Simulation summary

Crystal & System & Method & Remark & Length of the Cl–Mo bond [Å] & Accepted H-bond length (H···acceptor, O donor) [Å] & Vertical distance above the highest heavy atom of the adsorbate-free surface [Å] \\
\hline
La$_{2}$O$_{3}$(0001) (hexagonal, hydroxylated, 10.0 OH/nm²) & Cl atom (bonded to Mo; accepting an H bond from O) of intact adsorbed MoO2Cl2, adsorbed at an areal density of 0.83/nm² & r2SCAN+rVV10 & one of several forms of this termination; the surface is metastable, as it has a lower form; partly dissociated, with a bond stretched by over 18%; a bond of the surface opens & 2.37 & 2.40 & 2.8 \\